Calculated properties

DFT (LDA) predicts that Ti2CoNi3Al10 in Amm2 (remark: doubtful: it includes the strain energy of another functional's geometry) has a mixing enthalpy with respect to I4/mmm TiNi₂Al₅ and I4/mmm TiCo₂Al₅ of -1.207 meV per atom.